{"formula": "reaction TiCl4(g) + 2 Si3H8(g) → TiSi2(s) + 2 SiCl2(g) + 4 H2(g) + 2 SiH4(g)", "xc": "ωB97M(2) with measured sublimation enthalpies and rev-vdW-DF2's formation energy of the solid", "remark": "the same calculation in ωB97M-V missed its lab check", "enthalpy of reaction at 298 K [eV]": 1.29}
{"formula": "RhSi", "sg": "P213", "case": "(100) surface, B20 structure, 18.7 Å slab, relaxed in the 1×1 cell, cut between atomic planes 1.43 Å apart, with Rh and Si outermost on both sides, for the outermost Rh atom", "xc": "r²SCAN", "outward displacement from the ideal bulk position [Å]": -0.13, "in-plane displacement from the bulk position [Å]": 0.09, "net Bader charge [e]": -0.88, "nearest Rh–Si separation [Å]": 2.398}